First-principles data

| Formula | Symmetry | System | Functional | Remark | Result |
|---|---|---|---|---|---|
| monoclinic HfO2 | P21/c | interstitial N, net spin 1 μB at charge 0 and 0 μB at charge -1 | hybrid DFT (HSE06) | such values missed their lab check | ΔE_rel at q = 0, initial geometry q = -1 1.56 eV; Huang–Rhys S of the final charge state 0 after a vertical transition at the geometry of charge state -1 53; effective vibrational energy ħΩ of the charge 0 state along the 0/-1 configuration coordinate 25 meV; ΔE_rel at q = -1, initial geometry q = 0 1.76 eV; Huang–Rhys S of the final charge state -1 after a vertical transition at the geometry of charge state 0 44; effective vibrational energy ħΩ of the charge -1 state along the 0/-1 configuration coordinate 36 meV |
| metal-insulator-metal stack of amorphous HfO2 and amorphous SiO2 with TiN(001) electrodes (oxygen excess of 1.7 nm⁻²) | - | Ti atom (bonded to 1 O at 2.02 Å and 5 N at 2.03 to 2.22 Å; bonded to the added O; in the electrode's outer plane against the amorphous HfO2) at interstitial O (2.0 Å into the amorphous HfO2 from the electrode's outer plane) in a stack | PBEsol ΔSCF on r2SCAN geometries | atoms' shifts narrowly missed their lab check; one small model of the interface; includes a wider rearrangement of the stack; atoms move off their sites | Ti 2p3/2 core-electron binding energy (CEBE) from the Fermi level, with one-line calibration to experiment 456.00 eV; Ti 2p binding energy shift with respect to the average peak position within the electrode without the defect 0.42 eV; titanium 2p chemical shift excluding final-state screening, referred to the average photoemission line inside the electrode when the defect is not present 0.46 eV; contribution of final-state effects to the titanium 2p XPS shift from the mean peak position inside the electrode of the defect-free system -0.04 eV |
| InP | F-43m, cubic | in compression along [100], other stresses relaxed | DFT (r2SCAN) | - | lateral strain normal to both the load axis and [010] at 12% axial compression 4.7 %; lateral strain normal to both the load axis and [010] at 14% axial compression 5.6 %; lateral strain normal to both the load axis and [010] at 16% axial compression 6.5 %; lateral strain normal to both the load axis and [010] at 18% axial compression 7.3 %; lateral strain normal to both the load axis and [010] at 20% axial compression 8.2 %; lateral strain normal to both the load axis and [010] at 22% axial compression 9.1 % |
| H-terminated Si(110) (apart from the reaction site) | - | band of the antisymmetric B-H stretch of BH2 bonded to Si (one mode per cell) at the reacting site after the step BH3(g) → BH2* + H* (at two bonded surface atoms (bare Si and bare Si)), 1.3 nm² cell | r2SCAN+rVV10 | not checked against measurements; this method's intensities are noisy on Si and Ge, and weak ones by twofold or more; the product may have lower forms | out-of-plane IR intensity per cell 1.0 km/mol |
| wurtzite ZnO | - | complex formed by zinc-site lithium and an interstitial hydrogen atom (Li_Zn–H_i), charge 0, C3v symmetry, local vibrational mode: the 4th highest of 5, in a phonon gap | DFT (r2SCAN) | its lab check passed, but had no case like this | harmonic vibrational frequency 330 cm^-1; harmonic LVM frequency ω after D-for-H substitution at the defect 325 cm^-1; harmonic mode frequency ω (defect Li as ⁶Li instead of ⁷Li) 333 cm^-1; harmonic wavenumber after ¹⁶O → ¹⁸O isotopic substitution of one oxygen atom 0.97 Å from the defect's hydrogen 319 cm^-1 |
| amorphous SiO2/monolayer MoS2 stack | - | mean line of the regular Mo atoms inside the monolayer MoS2 in a stack | PBEsol ΔSCF on HSE06+D3(BJ) geometries | one small model of the interface | core-level Mo 3d5/2 binding energy (from the valence band maximum of monolayer MoS2, calibrated to one measured line) 228.54 eV |
| anatase TiO2 with 1 Y for Ti and 1 Cl for O in 8 formula units | - | lowest arrangement found, stress-free, space group P1, the ideal anatase cell's axes a ≤ b | DFT-PBEsol | the same calculation in r2SCAN+rVV10 missed its lab check; functionals give different space groups; the cell is polar, so this may be a frozen ferroelectric's response | soft-mode wavenumber along a 132 cm^-1; soft-mode frequency along the b axis 36 cm^-1; frequency of the c-polarised soft phonon 328 cm^-1; fractional soft-mode contribution to ε_ion along a 0.22; fractional soft-mode contribution to ε_ion along b 0.41; Δε_soft/ε_ion along c 0.14 |
| bare a-InGaZnO4 surface | - | C atom (bonded to 3 H and Si; one of 3 alike) of intact adsorbed SiHMe3, coverage 0.86 per nm² | r2SCAN ΔSCF on r2SCAN+rVV10 geometries | its lab check passed, but had no case like this; one small patch, and a learned potential made the glass; at best metastable, as a reacted form is lower | BE(C 1s) relative to E_vac of the surface prior to adsorption (single-line experimental calibration) 290.07 eV |
| [TaO(OH)3(H2O)2](aq) | - | distorted octahedral, singlet | B3LYP-D4/C-PCM with no outer waters | - | d(Ta–O_oxo) 1.771 Å; shortest tantalum–hydroxide bond length 1.960 Å; longest Ta–O(hydroxo) distance 1.981 Å; min. Ta–water bond length 2.268 Å; longest Ta–water bond distance 2.445 Å |
| clean Mo(110) surface | - | reaction [C4H9O3P]H* + Hf(NMe2)4 → [C4H9O3P]Hf(NMe2)3* + HNMe2 (Hf(NMe2)4 = tetrakis(dimethylamido)hafnium) at a full inhibitor layer of butylphosphonic acid (bound by BuPO3H2 → PC4H10O3* + ½ H2; 5.9 per nm²), less one molecule per cell,, 1.54 nm² cell, gas at 10 Pa | transition-state theory on rev-vdW-DF2//r2SCAN+rVV10 | not checked against measurements; a structure isn't fully relaxed; from a constrained structure, not a true saddle; the final products' energy is unknown; the reference layer relaxed to a lower form; with estimated vibrations | log10(net TOF / s⁻¹) at 150 °C, without competing reactions -49.2; log10(net TOF / s⁻¹) at 250 °C, without competing reactions -41.0; log10(net TOF / s⁻¹) at 350 °C, without competing reactions -35.4 |
| isolated neutral Se–Xe diatomic system | - | lowest electronic state found, classical scattering by the repulsive part of the potential, by centre-of-mass energy | scalar-relativistic CCSD(T) | not checked against measurements | MTCS at 100 eV 5.35 Å²; MTCS at 300 eV 3.28 Å² |
| gaseous AlMe2(tBu) | - | name: (tert-butyl)dimethylaluminium | B2GP-PLYP-D3(BJ)//ωB97X-D3(BJ) | not checked against measurements; the ion is at best metastable | adiabatic EA 0.07 eV; vertical photodetachment energy of the anion 0.77 eV |
| MoP | P-6m2, hexagonal | cleavage along the (0001) plane, WC-type structure, cut between atomic planes 1.59 Å apart, with P outermost on one side and Mo on the other | PBEsol on rescaled r2SCAN geometries | not checked against measurements | work of cleavage into two relaxed (1×1) surfaces 6.29 J m-2; unrelaxed cleavage energy (total for both faces) 6.67 J m-2; ideal cleavage strength (rigid separation, estimated at the opening where the r2SCAN stress peaks) 49.7 GPa |
| B3 AlAs | - | arsenic-site boron (B_As), charge -2, no free-carrier scattering | HSE06 (partly with r2SCAN force constants) + T-matrix and Boltzmann transport | the same calculation in r2SCAN missed its lab check on dopants that give free carriers; the defect's scattering is probably a little low | κL at room temperature with 1 × 10¹⁷ defects/cm³ 99.9 W/mK; 300 K lattice thermal conductivity at a defect density of 1E18 cm-3 98.4 W/mK; phonon thermal conductivity at room temperature and a defect density of 1 × 10¹⁹ cm⁻³ 86.7 W/mK; 300 K lattice thermal conductivity at a defect density of 1E20 cm-3 51.2 W/mK; κph (T = 300 K, n_def = 1 × 10²¹ cm⁻³) 19.2 W/mK |
| amorphous Si3N4 with 4.3×10¹⁴ cm⁻² NH2 and 4.3×10¹⁴ cm⁻² NH | - | (tert-butyl)(dimethylamino)dimethylsilane adsorbed, 1.16 nm² cell | HSE06-D3(BJ)//r2SCAN+rVV10 | not checked against measurements; one patch of a glass that a learned potential made; the slab has a lower form | adsorption energy for molecular (undissociated) adsorption, negative if favourable -0.77 eV |
| Ni(CO)4/SiH4 thermal ALD of NiSi2 (Ni(CO)4 dosed first) on Si-terminated NiSi2(111) | - | doses: 10 Pa for 2 s then 100 Pa for 10 s, with 5 s purges | a mean-field microkinetic model on rev-vdW-DF2 (worse than guessing on published processes) | this model missed its lab check; growth from the precursor alone may be false; the model has no sink for the precursor's carbon, so any that stays limits growth; saturation is unsure, as dense layers rebuild the surface; unlimited, CVD-like growth from an endless supply of gas, off the film's composition | net Ni growth per cycle at 300 °C 1.5 atoms/nm²; net Si growth per cycle at 300 °C 1.5 atoms/nm² |
| elementary step CCC* + * → C2* + C* on Rh(211) | - | - | harmonic transition-state theory on rev-vdW-DF2 | this method missed its lab check on barriers | base-10 logarithm of the forward reaction rate constant in s⁻¹ at 200 °C 2.5; base-10 logarithm of the forward reaction rate constant in s⁻¹ at 300 °C 4.4; base-10 logarithm of the forward reaction rate constant in s⁻¹ at 400 °C 5.7; log10 of the reverse rate constant in s⁻¹ at 300 °C, per site at unit coverages -4.5 |
| amorphous SiO2 with 4.1 OH/nm² | - | reaction O-[C5H13O2Si]* + Ru(EtCp)2 → O-Ru(EtCp)* + [C5H13O2Si]EtCp (Ru(EtCp)2 = bis(ethylcyclopentadienyl)ruthenium) at a full inhibitor layer of trimethoxy(propyl)silane (bound by Si(nPr)(OMe)3 + H* → SiC5H13O2* + CH4O; 2.8 per nm²), 1.45 nm² cell | r2SCAN+rVV10 | not checked against measurements; from a constrained structure, not a true saddle; one patch of a glass that a learned potential made; the slab has a lower form | transition-state energy referenced to the reactants at infinite separation 5.04 eV; transition-state energy relative to the adsorbed state 5.70 eV |
| aqueous cleavage of the Si-N bond of Si(OH)3-N(SiH3)2 (a cluster model of silicon nitride) by water (helped by NH4⁺) | - | 3 further explicit waters, etchant at 1 mol/L, associative path | LC-ωPBE-D3(BJ)/SMD//B3LYP-D4 | this method missed its lab check | Gibbs free energy of the reactant complex relative to the separated reactants at 25 °C 22.7 kJ/mol; Gibbs free energy difference ΔG at 25 °C of transition state 1 (Si-O formation accompanied by H transfer) with respect to the sum of the isolated reactants 98.8 kJ/mol; relative Gibbs energy of the intermediate adduct (25 °C, separated reactants taken as zero) 92.8 kJ/mol; free energy of the product complex with respect to the isolated reactants at 25 °C 3.3 kJ/mol |
| Hf0.5Zr0.5O2, tetragonal, S.G. P42/nmc, 6.25% of cation sites occupied by Si | - | clamped to the polar phase's (001) plane at +2% biaxial strain, in its own lowest orientation, one quasi-random Hf15Zr15Si2O64 cell | r2SCAN+rVV10 | not checked against measurements; the tetragonal cell is distorted, and is tetragonal only on average | smallest pseudocubic lattice constant 4.995 Å; length of the middle pseudocubic axis 5.123 Å; longest edge of the pseudocubic cell 5.400 Å |
| c-In2O3 | - | complex formed by indium-site silicon and an interstitial hydrogen atom (Si_In–H_i), in its lowest form at each charge | DD-r2SCAN | not checked against measurements | relaxation volume in charge state +2 with the Fermi level at the valence band maximum -4.6 Å3; V_rel (q = +2, EF = CBM) 6.8 Å3; minimum dE_f/dε over defect orientations for biaxial tensile strain in the (001) plane, q = +2, EF at the VBM -1 meV/%; maximum dE_f/dε over defect orientations for biaxial tensile strain in the (001) plane, q = +2, EF at the VBM 82 meV/%; minimum ∂E_form/∂ε over orientations, uniaxial tension along [110] with lateral relaxation, charge state +2, Fermi level at Ev -33 meV/%; strain coefficient of the formation energy (tension positive) for uniaxial loading along [110] with free lateral relaxation, most positive over orientations, charge +2, Fermi level at EV 48 meV/% |
| M-phase (P21/c) ZrO2 (001) film with 6 layers of metal ions and vacuum on both sides | - | at -1.5% biaxial strain, bare | r2SCAN+rVV10 | not checked against measurements; the k-mesh can miss a band edge | two-surface average ionization energy (IE) 7.49 eV; χ (mean of both faces) 3.47 eV; calculated band gap (counting any surface states) 4.02 eV |
| reaction MoO2Cl2(g) + 5 SiH2I2(g) → MoSi2(s) + SiCl2(g) + 2 SiO(g) + 5 H2(g) + 10 I(g) | - | - | r2SCAN+rVV10//rev-vdW-DF2 | this method missed its lab check, putting depositions too far uphill | E_elec(products) − E_elec(reactants) 20.02 eV; reaction free energy at 200 °C with each gas at 1 bar 13.74 eV; reaction free energy at 300 °C with each gas at 1 bar 12.47 eV; reaction free energy at 400 °C with each gas at 1 bar 11.21 eV |
| O at the coincidence interface of Ir(111) with O-terminated α-quartz SiO2(0001) | - | most stable interstitial site, one solute atom per 0.83 nm², matched at 13:4 surface cells, rotated by 13.9°, SiO2 strained by -0.4% and -0.4% | DFT (r2SCAN) | not checked against measurements; an idealized interface, with no sites tried inside the SiO2; the partner has distorted | impurity segregation energy with respect to the substitutional position in bulk Ir (negative = attractive) -2.93 eV |
| gaseous TeO2F⁺ | - | singlet, rearranged, cation of: fluorodioxotellurium | ωB97X-D3(BJ) | - | zero-point energy correction 0.217 eV |
| gaseous Ti(NMe2)(OH)2 | - | name: (dimethylamido)dihydroxotitanium | B2GP-PLYP-D3(BJ)//ωB97X-D3(BJ) | not checked against measurements; a ground state's spin is unsure | adiabatic EA 0.06 eV; vertical photodetachment energy of the anion 0.61 eV |
| [Mn(NH3)3(OH)(H2O)]+ (solvent: water) | - | trigonal bipyramidal, sextet | B3LYP-D4/C-PCM with 12 explicit outer waters | - | ⟨r(Mn–NH₃)⟩ 2.229 Å; d_avg(Mn–OH) 2.052 Å; Mn–water bond distance (avg.) 2.299 Å; number of hydrogen bonds accepted from the solute by outer-shell water molecules 6; nHB accepted from outer-shell waters 3 |
| reaction CuO(cod)* → Cu(cod)* + O* on Cu(111) | - | cod: 1,5-cyclooctadiene | optB88-vdW//rev-vdW-DF2 | this method puts whole depositions too far uphill | reaction energy at infinite separation of the adsorbed species 0.15 eV |
| GaSb-I | - | interstitial boron atom (B_i), with the pure elements as reservoirs | rev-vdW-DF2 with HSE06 band edges | an unsure finite-size correction; a lower state may be missing; the guest may have taken a host atom's site; not checked against measurements | E_form (EF at midgap) 3.20 eV; favored charge state for the Fermi level at the gap center 1 e |
| polar orthorhombic (Pca21) ZrO2 with Al on 12.5% of the cation sites and Ta on 12.5% of the cation sites | - | stress-free, one quasi-random Zr24Al4Ta4O64 cell | r2SCAN+rVV10 | - | effective coordination number of Al 5.4; mean interatomic distance from Al to its bonded neighbors 1.929 Å; effective coordination number of Zr 6.3; mean interatomic distance from Zr to its bonded neighbors 2.124 Å; effective coordination number of Ta 6.0; mean interatomic distance from Ta to its bonded neighbors 2.013 Å |
| one Au atom on free-standing 1L 1H-MoS2 with a 21.8°-misoriented 5-7 tilt boundary with S-S bonds | - | where it lands | r2SCAN+rVV10 | - | QTAIM charge of Au 0.20 e; shortest Au–S distance d_min 2.22 Å |
| gas-phase reaction SeMe(OiPr) → SeMe + OiPr | - | - | CCSD(T)//PBE0-D3(BJ) | not checked against measurements | bond dissociation enthalpy at 298 K 232.3 kJ/mol |